Simulation summary

According to r2SCAN, a neutral O vacancy (VO) in Sr$_3$LaCr$_2$Mo$_2$O$_{12}$ (Pm) has a vacancy-induced change in total magnetic moment of 0.00 μ_B. According to r2SCAN+rVV10, a neutral Mg vacancy (VMg) in Na$_2$Ba$_2$Mg$_{15}$ (R$\bar{3}$m) (magnesium chemical potential at its upper limit) has an energy of formation of 0.88 eV. At the r2SCAN level, the (100) face of MgZr$_3$N (Pm$\bar{3}$m) shows a r2SCAN E$_{ads}$(H$_2$O, molecular) of -0.72 eV. According to r2SCAN, a (30-31)-oriented surface of TbPt2Cu3 (No. 191) has a WF of 4.05 eV.